Calculated properties

RPBE//rev-vdW-DF2 gives HCl adsorbed on Mo(110) precovered with 5.3 C per nm² (1.12 nm² cell) (remark: the same calculation in rev-vdW-DF2 missed its lab check on clean surfaces; an adsorbed state may be short-lived; the layer has a lower arrangement that the search missed) a ΔE_ads (negative for stable adsorption) of 0.08 eV and an E_ads − E_ads(clean surface), positive if weaker of 0.03 eV. DD-r²SCAN + one-dimensional multiphonon theory with HSE06 coupling predicts that Sn incorporated on the Ga sublattice next to a Ga monovacancy in wurtzite GaN (P6_3mc) (N↑ − N↓ equivalent to 2 μB at q = 0 and 1 μB at q = -1) (remark: from an extrapolated curve; other routes probably dominate; such values missed their lab check badly, and real capture can be far faster) has an electron capture cross section by direct multiphonon emission at 300 K for the defect in charge state 0 of 1.2e-23 cm² and a σ_p (direct multiphonon, 300 K, q = -1) of 2.4e-19 cm². harmonic transition-state theory on RPBE//rev-vdW-DF2 predicts that CH3Cl* → CH3* + Cl* on Co/Si-terminated CoSi2(110) has a log10(k_f/s⁻¹) at 200 °C of 1.0, a log10(k_f/s⁻¹) at 300 °C of 3.2, a log10(k_f/s⁻¹) at 400 °C of 4.7, a log10 of the reverse rate coefficient in s⁻¹ per surface site at 300 °C, for unit coverages of the reacting species of -5.6 and a reactive sticking coefficient at 300 °C (log10) of -12.2. r²SCAN with semicore states gives an O atom (bonded to 1 Ga and 2 Zn at 1.83 to 1.90 Å) in low-density a-InGaZnO4 model with ρ = 5.53 g·cm⁻³ (quenched, defect-free, sample ID 4) (remark: such values missed their lab check; a learned potential made the glass) a ¹⁷O quadrupolar coupling constant C_Q of 5.37 MHz.